Simulation summary

[r²SCAN] W at the (21-31) twin boundary in hcp Ru, one solute atom per 0.93 nm² (remark: not checked against measurements; the host has moments that may be an artifact): free-surface segregation energy from a substitutional site in bulk Ru (negative if bound) (solute left where the cleavage finds it) = 0.28 eV
[r²SCAN] Ru(0001)/β-Si₃N₄(0001) CSL heterointerface containing S, one solute per 1.58 nm² of interface, lattice-matched at 25:3 surface cells with a 30° twist, mismatch strain of 2.6% and 2.6% taken up by Si₃N₄ (remark: not checked against measurements; an idealized interface, with no sites tried inside the Si3N4; includes a transfer of charge that parted faces wouldn't have): free-surface segregation energy from a substitutional site in bulk Ru (negative if bound) (solute on the Si3N4 fracture surface) = -2.27 eV